Calculated properties

RbAg₅Se₃ (rubidium silver selenide) (space group P4/nbm) (r2SCAN-optimized geometry) was studied in LAK + Boltzmann transport with a constant mean free path (remark: not checked against measurements; its Fermi surface is small, so slight doping could change this greatly), where its transverse orbital magnetoresistance Δρ/ρ (averaged over three axes, with field times mean free path at 100 T nm) equals 3.7 %, its transverse orbital magnetoresistance Δρ/ρ (averaged over three axes, with field times mean free path at 1000 T nm) equals 180 %, its longitudinal orbital magnetoresistance Δρ/ρ (averaged over three axes, with field times mean free path at 100 T nm) equals 0.58 % and its longitudinal orbital magnetoresistance Δρ/ρ (averaged over three axes, with field times mean free path at 1000 T nm) equals 8.7 %.
the gas-phase dissociation Zr(iPr)Cl3 → Zr(iPr)Cl2 + Cl was studied in PBE0-D3(BJ)//ωB97X-D3(BJ) (remark: not checked against measurements), where its bond dissociation energy at 0 K equals 5.02 eV.
Within DFT-r2SCAN, manganese interstitial migration in zincite (ZnO) (path: the lowest for long-range travel, charge +2) (remark: a rival form or path lies close; the supercell may bias an open shell's anisotropy; not checked against measurements) is found to have a slope of the migration barrier with tensile biaxial strain in the (001) plane of -12 meV/%, a slope of the migration barrier with tensile strain under uniaxial stress along [100] (minimum over orientations) of -38 meV/% and a slope of the migration barrier with tensile strain under uniaxial stress along [100] (maximum over orientations) of 18 meV/%.
the third transition state in the aqueous cleavage of the Ga-P bond of GaCl2(H2O)-PH2 (a cluster model of GaP) by HCl (3 further explicit waters, etchant at 1 mol/L, its parts already together, a path on which the metal first binds the new group; at this point: Ga-P breaks) was studied in B3LYP-D4/C-PCM, where its Ga-P distance (bond to the leaving group) equals 3.070 Å and its magnitude of the imaginary frequency equals 71 cm-1.
Within LAK on r2SCAN geometries, the O atom (of those within 4 Å) whose 1s level changes most at an O vacancy (charge 0) in amorphous In-Ga-Zn-O (In:Ga:Zn = 10:1:1) (remark: such values missed their lab check; a learned potential made the glass; most sites may ionize in a larger cell; some sites include a lasting rearrangement of the glass) is found to have a size of the quadrupole coupling C_Q of ¹⁷O (mean over 14 sites) of 2.89 MHz, a size of the quadrupole coupling C_Q of ¹⁷O (lowest of 14 sites) of 1.05 MHz, a size of the quadrupole coupling C_Q of ¹⁷O (highest of 14 sites) of 5.63 MHz, a scatter (1σ) of the size of the quadrupole coupling C_Q of ¹⁷O (over 14 sites) of 1.48 MHz, a size of the quadrupole coupling C_Q of ¹⁷O (mean over the 3 sites where it's bonded to 2 In and 1 Ga) of 4.26 MHz and a size of the quadrupole coupling C_Q of ¹⁷O (mean over the 5 sites where it's bonded to 4 In) of 2.09 MHz.
Within r2SCAN+rVV10, the etch step (*Si)2(*SiH)Si(OH) + H2O(g) + H2O(g) → (*Si)2Si(OH)2 + *SiH2 + H2O(g) (H2O breaking the Si-Si dimer bond, with a second H2O as the proton's relay) on Si(100)-(2×1), with one OH and one H on each dimer, and every OH on the same side of the row (1.18 nm² cell) is found to have a Si-O distance at the transition state (a bond that the reaction forms) of 1.74 Å, a O-H distance at the transition state (a bond that the reaction forms) of 1.16 Å, a Si-H distance at the transition state (a bond that the reaction forms) of 2.53 Å, a O-H distance at the transition state (a bond that the reaction breaks, shorter of two) of 0.99 Å, a O-H distance at the transition state (a bond that the reaction breaks, longer of two) of 1.24 Å and a Si-Si distance at the transition state (a bond that the reaction breaks) of 3.58 Å.
Si–N scission by OH⁻(aq) at Si(OH)₂-NH in cyclo-Si(OH)₂NH(SiH₂NH) (Si3N4 cluster model) (associative attack at 1 molar etchant, with 3 more water molecules included explicitly) was studied in DLPNO-CCSD(T)/CBS//B3LYP-D4 plus ωB97M-V/SMD solvation (remark: this method missed its lab check; ωB97M-V's Si-N barriers are far below those from measured etch rates), where its Gibbs energy barrier at 25 °C (largest rise from the reactants or any minimum reached first) equals 47.7 kJ/mol and its log10 of the Eyring rate per bond in s⁻¹ (25 °C, 1 mol/L of etchant) equals 4.4.
Within HSE06 on r2SCAN geometries, a 3C-SiC crystal (F-43m) with 1.5×10²¹ indium atoms per cubic centimeter incorporated on 3.12% of its carbon sites (periodic dopants in charge state q = 0, undoped lattice parameters from r2SCAN, w/o SOC) (remark: not checked against measurements) is found to have a calculated mean energy of the second-lowest majority-spin In p level in the gap (above the valence band edge) of 1.78 eV, a calculated bottom of the second-lowest majority-spin In p level in the gap (above the valence band edge) of 1.78 eV, a calculated top of the second-lowest majority-spin In p level in the gap (above the valence band edge) of 1.78 eV, a filling of the second-lowest majority-spin In p level in the gap of 100 % and a share on In of the second-lowest majority-spin In p level in the gap of 30 %.
the gas-phase dissociative ionization e⁻ + Si(NHtBu) → Si⁺ + NHtBu + 2 e⁻ was studied in ωB97M-V//ωB97X-D3(BJ) (remark: not checked against measurements), where its thermochemical threshold energy at 0 K equals 12.10 eV.
Within transition-state theory on optB88-vdW//r2SCAN+rVV10, the reaction N-H* + Ru(EtCp)2 → N-Ru(EtCp)* + EtCpH (Ru(EtCp)2 = bis(ethylcyclopentadienyl)ruthenium) at a full inhibitor layer of 1,2,4-triazole (bound by triazole + NH2* → C2H2N3* + NH3; 3.4 per nm²), less one molecule per cell, on a-Si₃N₄ with 4.3 NH₂/nm² and 4.3 NH/nm² (surface cell area 1.16 nm², p = 10 Pa) (remark: not checked against measurements; its edge-sharing tetrahedra may be unusually reactive; one patch of a glass that a learned potential made; the slab has a lower form; with estimated vibrations) is found to have a Arrhenius activation energy of the reaction from the adsorbed state (250 °C) of 2.96 eV, a log10 of the rate constant of the reaction from the adsorbed state in s⁻¹ (250 °C) of -15.6, a log10 of the reverse rate constant in s⁻¹ (250 °C) of 5.3, a Arrhenius activation energy of desorption of the gaseous product (250 °C) of 0.75 eV, a log10 of the rate constant of desorption of the gaseous product in s⁻¹ (250 °C) of 11.2 and a log10 of the reaction probability per collision (250 °C) of -21.8.
the I + Hf system (two neutral atoms in free space) (lowest state found, impact parameter b = 0, vs. E_cm) was studied in scalar-relativistic Hartree-Fock (remark: not checked against measurements), where its distance of closest approach (at 1000 eV) equals 0.745 Å and its distance of closest approach (at 3000 eV) equals 0.549 Å.
Within r2SCAN+rVV10, the reaction Si-C + H2O → Si-OH + H-C of one molecule with one Si-C bond in H-containing amorphous SiOCN (11 at.% H, simulated as Si₄₀O₄₀N₁₈C₁₀H₁₄) (attack at the Si of one SiO3C1 unit, 1.98 Å bond picked for low saddle-point energy, leaving C attached to 2 H and 2 Si at 101°, 102° and 140° to this bond) (remark: this method missed its lab check on reaction energies; the glass is a bond-switching model) is found to have a reaction energy (from the free gas and the empty glass, negative if favourable) of -3.13 eV.